Computed values

β-Ga$_{2}$O$_{3}$:Ta (C2/m) with [Ta] = 3.2×10²¹ cm⁻³ (8.33% of the Ga sites), neutral dopant in a periodic supercell, site coordinated by 6 O, undoped r2SCAN lattice parameters, C$_{s}$ site symmetry, without SOC; r²SCAN (remark: the same calculation in HSE06 missed its lab check; the band is ill-defined, so it's taken as rigid; dopant states pin the Fermi level, so the carrier count is an estimate); Fermi level position above the VBM: 4.736 eV; blue shift of the absorption edge: 1.777 eV
cubic SrTiO$_{3}$ (Pm-3m) doped with Y on 6.25% of the Sr sites (1.0×10²¹ cm⁻³), without spin-orbit coupling, periodic arrangement of neutral dopant atoms, undoped bulk r2SCAN cell dimensions; LAK on r2SCAN geometries (remark: the same calculation in HSE06 missed its lab check; forms that distort the whole host were lower); Fermi level position above the VBM: 2.748 eV; electron effective mass from the plasma frequency: 0.782 m_e; ħω_p: 1.36 eV
In2O3 (Ia-3) with Nb on 1.56% of the In sites (4.8×10²⁰ cm⁻³), periodic array of neutral dopants, site beside 6 O, at the undoped r2SCAN lattice, site symmetry 2, no spin-orbit coupling; LAK on r2SCAN geometries (remark: the same calculation in HSE06 missed its lab check; the Fermi level is uncertain); Fermi level position above the VBM: 3.097 eV; blue shift of the absorption edge: 1.192 eV
Ge-substituted BP (F-43m, B-site dopant fraction 3.12%, dopant concentration 1.3×10²¹ cm⁻³), without spin-orbit coupling, periodic arrangement of neutral dopant atoms, undoped bulk r2SCAN cell dimensions; TASK on r2SCAN geometries (remark: the same calculation in HSE06 missed its lab check); Fermi level position above the VBM: 1.667 eV; electron effective mass from the plasma frequency: 0.383 m_e; ħω_p: 2.20 eV